Simulation summary

MgTe (magnesium telluride), (10-10) surface slab, approximately 12 Å thick
functional: LAK
theoretical smallest direct gap: 3.124 eV

3R-molybdenum(IV) selenide, 2D sheet, number of layers: 2
functional: HSEsol
theoretical smallest direct gap: 2.054 eV
measured: bulk MoSe2 (P63/mmc): smallest direct gap 1.42 eV (bulk)

HfZrSe4 (space group C2/m)
functional: r2SCAN+D3(BJ)
theoretical smallest direct gap: 0.685 eV

Ge3Si(11-20) surface (space group R3m), slab thickness 5.9 Å, H-passivated
functional: PBEsol+D3(BJ)-ATM
theoretical smallest direct gap: 1.419 eV

CsRbTiF6 (space group P3m1), (11-20) surface, 9.1 Å film
functional: HSE06
theoretical smallest direct gap: 6.530 eV

MgZnSe2(10-10) surface (space group P63mc), 7.2 Å thick film
functional: PBE0@PBE
theoretical smallest direct gap: 3.529 eV

Sn2SSe3 (space group P21/m), 2D sheet, 1L nanosheet
functional: r2SCAN+D3(BJ)
theoretical smallest direct gap: 1.228 eV

Cd2SSe (space group R3m), (11-20) surface, 8.6 Å film
functional: WC
theoretical smallest direct gap: 1.425 eV

GeSiO4(0 1 0) surface (space group P21212), 9.4 Å thick film
functional: HSE06@PBE
theoretical smallest direct gap: 4.989 eV

Sn2GeSeTe2 (space group P3m1)
functional: PBEsol
theoretical smallest direct gap: 0.200 eV

In3GaSe4 (space group Pm), 2D sheet, 1L nanosheet
functional: HSE06
theoretical smallest direct gap: 2.535 eV

SnPtS4 (space group Imma)
functional: PBE0@PBE
theoretical smallest direct gap: 2.526 eV

CuPt-ordered Ga2PAs(11-20) surface, 8.0 Å thick film
functional: WC
theoretical smallest direct gap: 1.586 eV
measured: GaP0.5As0.5 (alloy, F-43m): smallest direct gap 2.04 eV (polycrystal, 1e+17 carriers per cm³, 300 K, electroreflectance)

MgZn2SeTe2 (space group Imm2), (010) surface, 4.3 Å film
functional: HSE06@PBE
theoretical smallest direct gap: 2.620 eV

PtP2SnSe6 (space group C2)
functional: HSE06@PBE
theoretical smallest direct gap: 1.312 eV

Mo3WS4Se4 (space group R3m), 2D sheet, 1L nanosheet
functional: HSE06
theoretical smallest direct gap: 2.033 eV